LaCuZn2Si (Imm2) by PET-OMAD-S (machine-learned potential) → ΔE$_f$ -0.43 eV per atom
VMoB$_2$ (P$\bar{1}$) by DFT (r2SCAN) → V/N 9.7 Å3/atom
YInRu$_2$O$_7$ (Imma) by BLYP (remark: not the ground state; doubtful: it includes the strain energy of another functional's geometry) → ΔE$_f$ -1.89 eV per atom
Pt$_2$ZnAl$_2$ (P$\bar{3}$m1), at 8 GPa by hybrid DFT (HSE06) → calculated E$_g$ 0.00 eV
OsS$_2$Cl$_{12}$ (C2/m), on the lattice of OsS2Br12 by hybrid DFT (HSE06) → calculated E$_g$ 1.32 eV
Ni2CuTi5 (Imm2) by EAM (force field) → lowest Γ-point phonon frequency excluding acoustic modes (imaginary reported as negative) 114.5 cm⁻¹
Ni3Au2Ga2 (C2/m), on the lattice of Pd3Au2Ga2 by BEEF-vdW → calculated E$_g$ 0.00 eV
TiSe3 (Cmcm) by r2SCAN+D3(BJ) → V/N 21.9 Å3/atom
Au$_2$CdSiS$_3$Te (Cm) by DFT (r2SCAN) → hole effective mass m$_h$* harmonically averaged over directions 0.411 m₀
W$_6$SnPb (Pm$\bar{3}$) by DFT (r2SCAN) → D(E) averaged from about 0.2 eV below to about 0.2 eV above E$_F$ 0.511 states/eV per atom
Ca3CoNb2O9 (P-3m1) by DFT (r2SCAN) (remark: doubtful: the run may have ended in a false, metastable or unconverged electronic or spin state) → D(E) averaged from about 0.4 eV below to about 0.4 eV above E$_F$ 0.171 states/eV per atom, spin polarisation of the electronic states near the Fermi level -99.93 %
CsYMnCl$_6$ (P$\bar{3}$1m) by BEEF-vdW → highest spin magnetic moment among all atomic sites 4.486 μB
Ag$_2$HfS$_2$Se (C2/m), -1% uniaxial strain along [010] by PET-OMat-S (machine-learned potential) → V/N 23.6 Å3/atom
Na6PO5Br (F-43m) by DFT (PBEsol) → ΔE$_f$ -1.92 eV per atom
Nb$_5$Ir (Cmmm), at 4 GPa by MS-B86bl → D(E) averaged from about 0.2 eV below to about 0.2 eV above E$_F$ 0.567 states/eV per atom
MoRuCo (Amm2), +1% biaxial strain in the (001) plane, other dimensions held by DFT (r2SCAN) → calculated E$_g$ 0.00 eV
ordered Ba$_{0.25}$Sr$_{0.75}$O$_2$ (Fmmm), -2% uniaxial strain along [001] by RS-DDH → calculated direct gap E$_g$,dir 5.357 eV
MgTaOs$_2$ (P4/mmm) by DFT (PBEsol) → elastic constant C$_{13}$ 144.6 GPa, elastic constant C$_{33}$ 283.2 GPa, elastic constant C$_{44}$ 105.4 GPa, ν$_H$ 0.287, isotropic aggregate V$_P$ 4.742 km/s, transverse wave speed c$_T$ in a polycrystalline solid 2.592 km/s
LaLuO3 (P3m1), -1.5% uniaxial strain along [11-20] by PET-OMAD-S (machine-learned potential) (remark: doubtful: it relaxed to a cell whose proportions differ from the given one's by over 8%) → V/N 14.0 Å3/atom
ordered Cs$_2$Rb$_{0.5}$K$_{0.5}$As (P$\bar{6}$m2), on the lattice of Cs4RbKSb2 by hybrid DFT (HSE06) → calculated E$_g$ 0.27 eV
Fe$_6$CoAl (P4/mmm) by DFT-LDA → D(E) averaged from about 0.2 eV below to about 0.2 eV above E$_F$ 0.894 states/eV per atom, spin polarisation of the electronic states near the Fermi level -10.40 %, highest spin magnetic moment among all atomic sites 2.217 μB
ordered ZnSi$_{0.75}$Ge$_{0.25}$O$_3$ (P$\bar{1}$) by hybrid DFT (HSE06) → length of lattice vector a 4.857 Å, cell length b 4.956 Å, c-axis lattice parameter 7.070 Å, density ρ 5.956 g/cm^3, average nearest-neighbor distance 1.834 Å, minimum first-shell distance around O 1.760 Å
NbSn$_2$S$_6$ (C2/m) by r2SCAN+D3(BJ) → ΔE$_f$ -0.76 eV per atom
ilmenite-type LiNbO3 (R-3) by PBE0 → calculated direct gap E$_g$,dir 6.285 eV; vs observed: LiNbO3 (R3c): smallest direct gap = 4.0 eV (single crystal, 298 K, direct transition)
Nb$_4$Ag (I4/m) by SevenNet-l3i5 (machine-learned potential) → B$_0$ 142 GPa
pyrochlore-type In$_2$Si$_2$O$_7$, -1% biaxial strain in the (001) plane by DFT (r2SCAN) → elastic strain energy 3.419 meV/atom, average in-plane stress (tensile positive) -5.361 GPa
C$_8$H$_{20}$Cl$_4$Se$_2$Sn (P2$_1$/c), at 2 GPa by r2SCAN+D3(BJ) → maximum first-shell bond length around selenium 1.965 Å, relative volume change -10.80 %
MgGeIn$_2$O$_5$ (P3m1) by TASK → average electron effective mass 0.32 m₀
PtAg$_3$Cu$_4$ (Pmm2), +1.5% biaxial strain in the (010) plane, other dimensions held by AM05 → D(E) averaged from about 0.2 eV below to about 0.2 eV above E$_F$ 0.248 states/eV per atom
ordered MgYRh$_2$Sn$_{0.5}$Si$_{1.5}$ (C2/m), P-1 order with 46% unlike pairs by DFT (r2SCAN) → V/N 17.6 Å3/atom
Mg$_2$Zn$_4$Se$_5$Te (Cm), +1% biaxial strain in the (100) plane by DFT (r2SCAN) → average electron effective mass 0.15 m₀
Cs$_3$K$_2$AgSb$_2$ (R$\bar{3}$m), -3.6% biaxial strain in the (10-10) plane, other dimensions held by sX-LDA → calculated E$_g$ 1.32 eV